First-principles data

Q: What does DFT (r2SCAN) give for CeV2Al20 (space group Fd-3m)?
A: The mean Bader atomic volume of cerium is 20.5 Å^3, the mean Bader atomic volume of vanadium is 15.0 Å^3 and the mean Bader atomic volume of aluminum is 16.2 Å^3.

Q: What does DFT (r2SCAN) give for Hf2Ti3TaN6 (space group C2/m)?
A: The mean Bader atomic volume of hafnium is 10.4 Å^3, the mean Bader atomic volume of titanium is 8.1 Å^3, the mean Bader atomic volume of tantalum is 11.2 Å^3 and the mean Bader atomic volume of nitrogen is 11.5 Å^3.

Q: What does DFT (r2SCAN) give for Sr2YTaO6 (space group Fm-3m)?
A: The mean Bader atomic volume of strontium is 17.9 Å^3, the mean Bader atomic volume of yttrium is 11.4 Å^3, the mean Bader atomic volume of tantalum is 8.7 Å^3 and the mean Bader atomic volume of oxygen is 14.9 Å^3.

Task: estimate the DFT (r2SCAN) result for Pd8Bi2S (space group Immm).
Answer: mean Bader atomic volume of palladium 17.0 Å^3, mean Bader atomic volume of bismuth 19.4 Å^3 and mean Bader atomic volume of sulfur 13.7 Å^3

Task: estimate the DFT (r2SCAN) result for Ag2AlGa3 (space group C2/m).
Answer: mean Bader atomic volume of silver 19.7 Å^3, mean Bader atomic volume of gallium 18.7 Å^3 and mean Bader atomic volume of aluminum 12.3 Å^3

Task: estimate the DFT (r2SCAN) result for Sr3ScIrO6 (space group R-3c).
Answer: mean Bader atomic volume of strontium 16.0 Å^3, mean Bader atomic volume of scandium 9.0 Å^3, mean Bader atomic volume of iridium 12.8 Å^3 and mean Bader atomic volume of oxygen 13.4 Å^3

Q: What does DFT (r2SCAN) give for La12Ru6In (space group Im-3)?
A: The mean Bader atomic volume of lanthanum is 28.1 Å^3, the mean Bader atomic volume of ruthenium is 26.5 Å^3 and the mean Bader atomic volume of indium is 48.4 Å^3.

Q: What does r2SCAN+rVV10 give for C14H12N2O4 (space group P-1)?
A: The mean Bader atomic volume of carbon is 8.8 Å^3, the mean Bader atomic volume of hydrogen is 5.5 Å^3, the mean Bader atomic volume of oxygen is 16.9 Å^3 and the mean Bader atomic volume of nitrogen is 15.1 Å^3.

Task: estimate the DFT (r2SCAN) result for NdWO4Cl (space group C2/m).
Answer: mean Bader atomic volume of neodymium 16.6 Å^3, mean Bader atomic volume of tungsten 11.6 Å^3, mean Bader atomic volume of oxygen 17.1 Å^3 and mean Bader atomic volume of chlorine 32.5 Å^3

Task: estimate the r2SCAN+rVV10 result for Cl3KRb2 (space group Immm).
Answer: mean Bader atomic volume of rubidium 28.5 Å^3, mean Bader atomic volume of potassium 22.1 Å^3 and mean Bader atomic volume of chlorine 39.8 Å^3

Task: estimate the DFT (r2SCAN) result for Tl (space group Fm-3m).
Answer: mean Bader atomic volume of thallium 29.8 Å^3

Q: What does DFT (r2SCAN) give for AlMg2Ni2 (space group Immm)?
A: The mean Bader atomic volume of magnesium is 6.1 Å^3, the mean Bader atomic volume of nickel is 25.9 Å^3 and the mean Bader atomic volume of aluminum is 11.5 Å^3.

Q: What does DFT (r2SCAN) give for Ga2PtRhTi2 (space group P-6m2)?
A: The mean Bader atomic volume of titanium is 10.3 Å^3, the mean Bader atomic volume of rhodium is 19.8 Å^3, the mean Bader atomic volume of platinum is 22.3 Å^3 and the mean Bader atomic volume of gallium is 13.5 Å^3.

Q: What does DFT (r2SCAN) give for Y5Pt6 (space group Cmmm)?
A: The mean Bader atomic volume of yttrium is 15.0 Å^3 and the mean Bader atomic volume of platinum is 27.6 Å^3.

Task: estimate the DFT (r2SCAN) result for FeSc3Zr (space group Pnma).
Answer: mean Bader atomic volume of scandium 15.1 Å^3, mean Bader atomic volume of zirconium 27.8 Å^3 and mean Bader atomic volume of iron 31.7 Å^3

Q: What does DFT (r2SCAN) give for IrPdPtRh (space group R3m)?
A: The mean Bader atomic volume of rhodium is 13.3 Å^3, the mean Bader atomic volume of iridium is 15.0 Å^3, the mean Bader atomic volume of palladium is 14.1 Å^3 and the mean Bader atomic volume of platinum is 15.8 Å^3.

Task: estimate the DFT (r2SCAN) result for BClF4Ra (space group Pmn21).
Answer: mean Bader atomic volume of radium 28.0 Å^3, mean Bader atomic volume of boron 1.0 Å^3, mean Bader atomic volume of chlorine 31.3 Å^3 and mean Bader atomic volume of fluorine 15.7 Å^3

Q: What does DFT (r2SCAN) give for Cu2PtSi (space group Imm2)?
A: The mean Bader atomic volume of copper is 10.4 Å^3, the mean Bader atomic volume of platinum is 17.9 Å^3 and the mean Bader atomic volume of silicon is 11.8 Å^3.

Q: What does r2SCAN+rVV10 give for KBeVTe3 (space group P21/m)?
A: The mean Bader atomic volume of potassium is 22.0 Å^3, the mean Bader atomic volume of beryllium is 3.0 Å^3, the mean Bader atomic volume of vanadium is 12.3 Å^3 and the mean Bader atomic volume of tellurium is 43.1 Å^3.

Q: What does DFT (r2SCAN) give for MnRuV4 (space group P4/mmm)?
A: The mean Bader atomic volume of vanadium is 11.5 Å^3, the mean Bader atomic volume of manganese is 14.6 Å^3 and the mean Bader atomic volume of ruthenium is 18.1 Å^3.

Task: estimate the DFT (r2SCAN) result for La5PSi3 (space group P63/mcm).
Answer: mean Bader atomic volume of lanthanum 24.6 Å^3, mean Bader atomic volume of silicon 37.1 Å^3 and mean Bader atomic volume of phosphorus 26.8 Å^3

Task: estimate the DFT (r2SCAN) result for orthorhombic MnP (space group Pnma).
Answer: mean Bader atomic volume of manganese 9.5 Å^3 and mean Bader atomic volume of phosphorus 15.1 Å^3

Task: estimate the r2SCAN+U result for BiCoO6RuSr (space group Pc).
Answer: mean Bader atomic volume of strontium 15.6 Å^3, mean Bader atomic volume of bismuth 17.7 Å^3, mean Bader atomic volume of cobalt 8.8 Å^3, mean Bader atomic volume of ruthenium 9.8 Å^3 and mean Bader atomic volume of oxygen 12.0 Å^3

Q: What does DFT (r2SCAN) give for Ag2Ca2IrO6 (space group C2/m)?
A: The mean Bader atomic volume of silver is 25.6 Å^3, the mean Bader atomic volume of calcium is 12.0 Å^3, the mean Bader atomic volume of iridium is 10.7 Å^3 and the mean Bader atomic volume of oxygen is 14.9 Å^3.

Q: What does DFT (r2SCAN) give for Ga4LaRhRu2 (space group R-3m)?
A: The mean Bader atomic volume of lanthanum is 23.2 Å^3, the mean Bader atomic volume of ruthenium is 20.2 Å^3, the mean Bader atomic volume of rhodium is 16.0 Å^3 and the mean Bader atomic volume of gallium is 14.7 Å^3.

Task: estimate the r2SCAN+rVV10 result for C12H15IO6 (space group P21).
Answer: mean Bader atomic volume of carbon 8.4 Å^3, mean Bader atomic volume of hydrogen 5.0 Å^3, mean Bader atomic volume of oxygen 14.5 Å^3 and mean Bader atomic volume of iodine 40.9 Å^3

Task: estimate the r2SCAN+rVV10 result for Ba2NiRh (space group R3m).
Answer: mean Bader atomic volume of barium 43.2 Å^3, mean Bader atomic volume of nickel 19.1 Å^3 and mean Bader atomic volume of rhodium 25.9 Å^3

Q: What does r2SCAN+rVV10 give for Br6NpSb (space group C2)?
A: The mean Bader atomic volume of neptunium is 22.0 Å^3, the mean Bader atomic volume of antimony is 20.2 Å^3 and the mean Bader atomic volume of bromine is 39.5 Å^3.

Task: estimate the r2SCAN+U+rVV10 result for C4H16Mo4N2O14 (space group P-1).
Answer: mean Bader atomic volume of nitrogen 10.6 Å^3, mean Bader atomic volume of hydrogen 4.5 Å^3, mean Bader atomic volume of molybdenum 9.1 Å^3, mean Bader atomic volume of carbon 8.7 Å^3 and mean Bader atomic volume of oxygen 15.6 Å^3

Q: What does DFT (r2SCAN) give for Cr2NiRh6 (space group Fmmm)?
A: The mean Bader atomic volume of chromium is 9.6 Å^3, the mean Bader atomic volume of nickel is 11.0 Å^3 and the mean Bader atomic volume of rhodium is 14.8 Å^3.

Q: What does DFT (r2SCAN) give for CdO24P6Sn4 (space group R-3)?
A: The mean Bader atomic volume of cadmium is 16.4 Å^3, the mean Bader atomic volume of tin is 9.4 Å^3, the mean Bader atomic volume of phosphorus is 2.7 Å^3 and the mean Bader atomic volume of oxygen is 15.8 Å^3.

Task: estimate the DFT (r2SCAN) result for SbSn3Zr5 (space group P63/mcm).
Answer: mean Bader atomic volume of zirconium 17.2 Å^3, mean Bader atomic volume of tin 29.8 Å^3 and mean Bader atomic volume of antimony 26.0 Å^3